{"compound": "the reaction CH3CH2OH* → CH3CH2O* + H* on Rh(111) precovered with 1.9 (MeCp) per nm²", "system": "1.57 nm² cell", "method": "optB88-vdW//rev-vdW-DF2", "remark": "the same calculation in rev-vdW-DF2 missed its lab check on clean surfaces' barriers; it binds differently on the clean surface; the clean surface's cell may differ in width", "difference in gas-referenced transition-state energy between the covered and clean surfaces (covered − clean) [eV]": -0.13}
{"compound": "a free-standing (101) film of 2 cation layers cut from tetragonal (P42/nmc) Hf0.5Zr0.5O2", "system": "indexed on a 3.6 × 3.6 × 5.2 Å cell, Hf and Zr in alternate planes, with 4 × (O replaced by 2 F) on each face per 45 Å² cell", "method": "r2SCAN+rVV10", "remark": "not checked against measurements; the film left that phase as it relaxed, and what it became depends on the search", "percentage change from bulk in the separation of cation layers 1 and 2 (labelled from the surface whose vacuum level is higher) [%]": 26.1}
{"compound": "hydroxylated α-Al₂O₃(0001) slab bearing 15.3 bridging OH per square nanometer of surface", "system": "band of the O-H stretch of weakly hydrogen-bonded OH bonded to two Al (2 modes per cell) at the reacting site before the step O-H* + O-HfCl3* → (O)2HfCl2* + HCl (earlier: HfCl4 binds at O-H and loses Cl as HCl), supercell cross-section 1.4 nm²", "method": "r2SCAN+rVV10", "remark": "such values missed their lab check in r2SCAN+rVV10", "lowest harmonic frequency in the band [1/cm]": 3728, "highest harmonic normal-mode frequency within the band [1/cm]": 3738}
{"compound": "hydroxylated wurtzite-phase ZnO(101̄0) carrying 3.0 terminal and 3.0 bridging OH with 3.0 co-adsorbed H₂O per nm²", "system": "Cl atom (in Cl5Si2; bonded to Si; one of 5 alike) of the adsorbed product of the step O-H* + Si2Cl6 → O-Si(SiCl3)Cl2* + HCl (SiCl3 = trichlorosilyl), adsorption density 0.75 nm⁻²", "method": "r2SCAN ΔSCF on r2SCAN+rVV10 geometries", "remark": "its lab check passed, but had no case like this; the product may have lower forms", "E_B(Cl 2p3/2) (adsorbate-free surface E_vac = 0, calibrated to one experimental line) [eV]": 204.99}
{"compound": "Sb₂Te₃", "system": "struck Te lattice atom, tetradymite structure, 3 bonded Sb neighbours, 140-atom simulation cell, 0 K, lattice from r2SCAN+rVV10, PKA velocity along [-1 0.34 0.66 -0.45], misaligned 100° from the nearest bond direction, straight-line closest approach 1.7 Å to the Te atom 3.5 Å downstream, single MD trajectory after a 17.2 eV recoil", "method": "r2SCAN molecular dynamics", "primary knock-on atom (PKA) kinetic energy E_k at a simulation time of 77.66 fs [eV]": 3.55, "primary knock-on atom (PKA) kinetic energy E_k at a simulation time of 116.51 fs [eV]": 0.02, "primary knock-on atom (PKA) kinetic energy E_k at a simulation time of 176.63 fs [eV]": 0.02, "primary knock-on atom (PKA) kinetic energy E_k at a simulation time of 266.63 fs [eV]": 0.28, "primary knock-on atom (PKA) kinetic energy E_k at a simulation time of 394.13 fs [eV]": 0.75, "primary knock-on atom (PKA) kinetic energy E_k at a simulation time of 589.13 fs [eV]": 0.20}
{"compound": "bare Co(0001)", "system": "surface Co atom (bonded to 9 Co, and to Cl and In of the adsorbate; 0.1 Å above the adsorbate-free surface's top heavy atom) beside reacted InCl3 (split into In (on Co) and 3 × Cl (on Co)), coverage 1.19 per nm²", "method": "r2SCAN+rVV10", "remark": "other products may be lower", "min. Co-Co bond distance [Å]": 2.42, "max. Co-Co bond distance [Å]": 2.55, "Co–Cl bond length to the adsorbate [Å]": 2.40, "Co–In bond length to the adsorbate [Å]": 2.92}
{"compound": "rutile SnO2", "space_group": "P42/mnm", "system": "S on O's site, charge +1, spin 1/2, about C2v symmetry, nucleus: O with 3 Sn at 2.07 to 2.08 Å, 2.9 Å from the atom with the most spin, mean of 4 alike", "method": "DFT-HSE06", "remark": "this charge is never the stable one", "¹⁷O A-tensor eigenvalue of smallest magnitude [MHz]": 0.77, "oxygen-17 hyperfine interaction tensor eigenvalue with the middle absolute value [MHz]": 1.19, "¹⁷O HFC principal value A_ii (greatest in magnitude) [MHz]": -11.6, "A_iso^core(¹⁷O) [MHz]": 3.19}
{"compound": "monoclinic HfO₂", "system": "N–Ta complex (N_O–Ta_Hf), 4-fold Hf-coordinated O site, mean distance 2.20 Å, total magnetic moment 1 μB for q = -1 and 2 μB for q = -2", "method": "HISS", "remark": "the pair isn't bound at some charges; such values missed their lab check", "vertical optical transition energy for electron ionization at q = -2 [eV]": 1.21}